rev-vdW-DF2 predicts that GaAs$_{5}$Se$_{6}$Te$_{3}$ [No. 156] has a volume of 24.5 Å³ per atom. PBEsol+SOC gives lanthanum diantimonide [No. 129] a density of states within about 0.4 eV of the Fermi level of 0.650 states/eV per atom. r2SCAN gives Pt$_{3}$Te$_{2}$ [No. 155] (-0.75% biaxial strain in the (11-20) plane) a lattice constant c of 8.017 Å, a density of 13.21 g/cm³, a mean distance to the nearest neighbour of 2.649 Å, a shortest distance from Te to its first shell of neighbours of 2.647 Å, a longest distance from Te to its first shell of neighbours of 2.724 Å and a strain normal to the (11-20) plane of 0.786 %. PBEsol gives Bi$_{3}$NiCo$_{2}$La$_{9}$ [No. 164] (remark: doubtful: the cells may differ in a second way, such as a distortion that only some of them made, so their differences needn't come from the stated change) a density of states within about 0.4 eV of the Fermi level of 0.970 states/eV per atom. PBEsol gives Ba2Ir2Al7Sn [P2/m] (remark: without LO-TO splitting) a top optical phonon of 470 cm⁻¹. rSCAN predicts that Fe2B [I4/mcm] has a net moment of 1.56 μB per atom. When Fe2B (I4/mcm) is measured, the saturation moment per atom is 1.28 μB (Al2Cu type, bulk magnetic measurements). PBEsol predicts that NiPtFe$_{3}$Ti [No. 6] (on the lattice of MnFe3PtNi) has a mean distance to the nearest neighbour of 2.416 Å and a mean distance from the Ti site to its 13 nearest neighbours of 2.606 Å. r2SCAN predicts that AlAgCo$_{2}$ [No. 123] (on the lattice of Co2CuAl) has a net moment of 0.59 μB per atom. PET-OMat-S (machine-learned potential) predicts that Sn$_{2}$Zn$_{4}$Te$_{3}$Se$_{3}$ [No. 12] has a shear modulus (Hill average) of 13.96 GPa, a Young's modulus (Hill average) of 36.39 GPa, a Poisson's ratio (Hill average) of 0.303, a longitudinal speed of sound in a polycrystal of 2.978 km/s, a transverse speed of sound in a polycrystal of 1.583 km/s and an elastic Debye temperature of 173.9 K. HSE06 gives PdTiS$_{2}$ [No. 187] a lowest optical phonon at the zone centre (negative if imaginary) of 90.81 cm⁻¹. MACE-MPA-0 (machine-learned potential) predicts that Ni2AgIn4 [R-3m] has an elastic constant C44 of 28.10 GPa, a Poisson's ratio (Hill average) of 0.330, a longitudinal speed of sound in a polycrystal of 3.473 km/s, a transverse speed of sound in a polycrystal of 1.750 km/s and an elastic Debye temperature of 212.7 K. PBEsol gives Re5Fe3 [Cmmm] a shear modulus (Hill average) of 172.4 GPa, a Young's modulus (Hill average) of 446.2 GPa, a Poisson's ratio (Hill average) of 0.294, a longitudinal speed of sound in a polycrystal of 5.781 km/s, a transverse speed of sound in a polycrystal of 3.123 km/s and an elastic Debye temperature of 442.5 K. PBEsol+DMFT predicts that TiTaCo3Ni [R3m] has a largest lasting moment of a d shell in the paramagnet of 0.311 μB, a largest instantaneous moment of a d shell of 1.628 μB and a mass enhancement of the quasiparticles of 1.432. BEEF-vdW gives WMoNb$_{2}$V$_{4}$Se$_{16}$ [No. 38] a largest spin moment on one atom of 1.055 μB. TASK predicts that Hf$_{2}$Au$_{4}$Se$_{5}$S [No. 6] (remark: doubtful) has an extinction coefficient at 589 nm of 0.640. PET-MAD-S 1.6 (machine-learned potential) predicts that Cd3In2Al [Cmmm] (-2.4% biaxial strain in the (001) plane) has a volume of 22.6 Å³ per atom.